Simulation summary

When the (10-11) surface plane of Ti$_{3}$Mn$_{2}$N in R32, #155 is calculated with r²SCAN, the surface energy γ is 2.3 J m⁻².
We ran r²SCAN+rVV10 on the (100) surface plane of AgSbTe in P2/c, #13 and found that its surface energy γ is 0.3 J m⁻².
When the (130) surface plane of Cr$_{3}$TeSe$_{2}$ in Cmcm, #63 is calculated with r²SCAN+rVV10, the surface energy γ is 0.7 J m⁻².
We ran r²SCAN+rVV10 on the (31-4) surface plane of Na$_{4}$CdO$_{3}$ in Cc, #9 (remark: may be polar) and found that its surface energy γ is 0.7 J m⁻².
We ran r²SCAN+rVV10 on the (111) surface plane of Fr$_{2}$Te in Pnma, #62 (remark: perhaps lowered by a distortion) and found that its surface energy γ is 0.3 J m⁻².
When NaCo9Si4 (1 1 2) in I4/mcm is calculated with r²SCAN, the surface energy γ is 2.0 J m⁻².
When the (112) surface plane of W$_{2}$Ga$_{2}$Al$_{2}$Si in C2/m, #12 is calculated with r²SCAN, the surface energy γ is 1.6 J m⁻².
When the (410) surface plane of BiHfCl$_{7}$ in Pmc2$_{1}$, #26 is calculated with r²SCAN+rVV10, the surface energy γ is 0.1 J m⁻².
When the (051) surface plane of FeSi$_{2}$P$_{3}$ in Imm2, #44 is calculated with GGA-PBEsol, the surface energy γ is 0.7 J m⁻².
When the (001) surface plane of Zn$_{3}$GaN$_{3}$ in P2/m, #10 is calculated with r²SCAN, the surface energy γ is 0.5 J m⁻².
We ran r²SCAN on the (103) surface of NiTi7N8 in P21/m and found that its surface energy γ is 1.4 J m⁻².
We ran r²SCAN on the (11-23) surface of In3SnGeBiAs2 in R3m and found that its surface energy γ is 0.6 J m⁻².
We ran r²SCAN+rVV10 on the (011) surface plane of monoclinic N$_{2}$O$_{4}$ and found that its surface energy γ is 0.1 J m⁻².
We ran r²SCAN on the (221) surface of TiBe in Pm-3m and found that its surface energy γ is 2.8 J m⁻².
We ran r²SCAN on the (30-31) surface plane of MnGe in P6/mmm, #191 and found that its surface energy γ is 1.3 J m⁻².
When the (100) surface plane of Al$_{2}$O$_{3}$ in C2/m, #12 is calculated with r²SCAN, the surface energy γ is 1.1 J m⁻². When Al2O3 (phase not stated) is measured, the mean surface energy is 0.905 J/m² (polycrystal).
We ran r²SCAN+rVV10 on the (21-30) surface plane of Li$_{3}$In$_{3}$Sn$_{5}$ in P6$_{3}$mc, #186 and found that its surface energy γ is 0.6 J m⁻².
We ran r²SCAN on the (001) surface plane of Fe$_{4}$Pt$_{2}$CuGa in I4/mmm, #139 and found that its surface energy γ is 2.1 J m⁻².
We ran r²SCAN on the (20-1) surface plane of NbAs$_{2}$ in C2/m, #12 and found that its surface energy γ is 1.1 J m⁻².
When the (101) surface plane of CsAuHg in Pnma, #62 is calculated with r²SCAN, the surface energy γ is 0.2 J m⁻².
We ran r²SCAN on the (100) surface plane of Rb$_{2}$B$_{4}$O$_{7}$ in P-1, #2 and found that its surface energy γ is 0.3 J m⁻².
We ran r²SCAN on the (010) surface plane of BiPO$_{4}$ in Cmcm, #63 and found that its surface energy γ is 0.6 J m⁻².
When the (110) surface of SbO(AsO4) in C2/c is calculated with r²SCAN, the surface energy γ is 0.9 J m⁻².
We ran r²SCAN on the (10-12) surface of HfTi7 in P-6m2 and found that its surface energy γ is 2.2 J m⁻².